r²SCAN gives the (Al_Hf–Mg_Hf) defect complex in HfZrO4 [Pc] (long-range-ordered alloy) a pair binding energy (energy cost of separating the pair) for (Al_Hf-Mg_Hf)^{3-} formed from Al_Hf^{-} + Mg_Hf^{2-} of -0.07 eV. r²SCAN predicts that La2MgZn4Ga3 (001) [P-4m2] (Zn termination above MgGa) has a work function Φ of 3.98 eV. r2SCAN with HSE06 band edges gives Mg_Al in YAlTeO6 [P-31c] (optimal growth conditions for forming the defect) (remark: further charges may be stable) an E_f(q = 0, EF = E_VBM) of 1.95 eV and an E_f(q = -1, EF = E_VBM) of 3.33 eV. r²SCAN gives Y4Zr3O12 (112) [P-1] (O termination above O and 4 O, from the bulk band edges) an electron affinity of 1.85 eV.